First-principles data

RhCo<sub>2</sub>Ni (Pmm2), +1.5% (001) biaxial strain
functional: rMS-RPBEl
calculated energy band gap: 0.00 eV

FePtNiCu (I-4m2)
functional: PBEsol+DMFT
calculated energy band gap: 0.00 eV

Tl<sub>2</sub>LiAgBr<sub>2</sub>Cl<sub>2</sub> (Pmm2)
functional: CAM-B3LYP
calculated energy band gap: 5.67 eV

MnFeS<sub>2</sub> (P-4m2)
functional: rev-vdW-DF2
remark: doubtful
calculated energy band gap: 0.00 eV